{"compound": "(0001)-oriented α-Al2O3 with a hydroxylated surface, 15.3 bridge-bonded OH per nm²", "system": "reaction O-AlEt2* + H2O2 → O-AlEt(OEt)* + H2O (oxidant's insertion; following O-H* + AlEt3 → O-AlEt2* + C2H6; the grafted Al is bonded to one O and one OH of the surface), slab model with a 1.37 nm² lateral cell", "method": "r²SCAN+rVV10", "length of the new Al-O bond in the product [Å]": 1.76, "length of the new C-O bond in the product [Å]": 1.41}